Computed values

GdHg2 (P6/mmm), (10-11) surface / r²SCAN (remark: on (10−11), N next to Gd, H to Gd and Hg) / activation barrier Ea for NH₃(ads) dissociation calculated with the r2SCAN functional: 1.13 eV / r2SCAN NH₃(g) dissociative chemisorption barrier: 0.03 eV / r²SCAN co-adsorption energy of adjacent NH₃ fragments: -0.84 eV / TS energy for NH₃ bond scission calculated with the r2SCAN meta-GGA: 0.032 eV
NiIr₃Si₂ (P2₁/m) / r²SCAN / computed energy band gap: 0.00 eV
SrPd₃Zn₂(112̄1) slab (P6/mmm) / r²SCAN / work function φ: 3.74 eV
GdNi₂Sn₂(112) slab (P4/nmm) / RPBE / oxygen adsorption energy calculated with the RPBE functional: -1.025 eV / RPBE adsorption energy of OOH: 2.45 eV / E_ads(O) − E_ads(OOH) (RPBE): -3.48 eV
Cu₂HgGeTe₂Se₂ (C2) / HSE06 / computed lowest direct bandgap: 0.42 eV
Ge₂Sb₂Se₅ (P3̄m1) / the study of doping limits (r²SCAN+rVV10, against HSE06's band edges) / n-type doping limit (E_CBM − EF): 0.53 eV / p-type pinning level E_pin − E_VBM: 0.03 eV
NiPdGe(001) slab (P4/nmm), no spin / r²SCAN / γ_surf: 1.18 J/m^2
scheelite-type CaMoO₄ / HSE06 / min[E_CB2(k) − E_CB1(k)] for k near the CBM (HSE06, up to 5 eV): 0.27 eV
Ti₆AuGa (Pm3̄) / r²SCAN+rVV10 (remark: the magnetic order is undecided) / magnetic moment: 0.00 Bohr magnetons per atom
chalcopyrite CuGaS₂ (I4̄2d) / r²SCAN / computed energy band gap: 1.25 eV [experiment: band gap = 2.43 eV (chalcopyrite, direct)]
half-Heusler ScNiSb (F4̄3m) / r²SCAN+rVV10 / D_calc: 6.73 g/cm^3 / energy relative to the most stable decomposition products: -235 meV/atom / cohesive energy of the solid: 4.94 eV atom⁻¹
Ba7PbBi2O2 (I4/mmm), (001) surface / r²SCAN / VBM depth below vacuum: 2.40 eV
Li4CrO5 (P-1) / HSE06 / computed energy band gap: 2.54 eV
1T-Ta₂CS₂(0001) slab / vdW-DF-cx / γ_surf: 0.21 J/m^2
Pb3(BO3)2 (C2/m) / r²SCAN / splitting between the spin-up and spin-down conduction band minima: 0.00 eV / energy separation to the next conduction band at the CBM: 0.71 eV / smallest energy separation to the next band among states near the valence band maximum: 0.48 eV / effective hole mass mh* along the direction of smallest mass: 0.62 m0 / maximum eigenvalue of the hole effective-mass tensor: 5.46 m0 / depth of the highest opposite-spin valence state below the valence band maximum: 0.00 eV
antifluorite Li₂Se / r²SCAN / computed energy band gap: 3.47 eV
tetragonal Ba₂GdTaO₆(110) slab / r²SCAN / γ_surf: 1.08 J/m^2
chalcopyrite AgAlTe₂ / the study of doping limits (r²SCAN+rVV10, against HSE06's band edges) / p-type pinning level E_pin − E_VBM: -0.20 eV / n-type doping limit (E_CBM − EF): 1.095 eV
DyPaO4 (I41/amd) / HSE06 (remark: 4f levels left out) / computed energy band gap: 4.45 eV
GdCuO2 (R-3m) / r²SCAN+U / bulk modulus: 121 GPa
ZnTe (P6222), interstitial H / r²SCAN+rVV10, against HSE06's band edges / EC − ED: 0.54 eV / acceptor level above the VBM: 0.90 eV / deepest defect level measured from the nearest band edge: 0.54 eV
LiCa₄Ga(111) slab (F4̄3m) / r²SCAN / molecular NH₃ adsorption energy (DFT, r2SCAN): -0.78 eV
Mg₄GeN₄(101̄) slab (P1̄) / r²SCAN / γ_surf: 1.50 J/m^2
Zr₂SiAsTe₂ (P4̄m2) / r²SCAN / cell volume per atom: 24.2 Å3/atom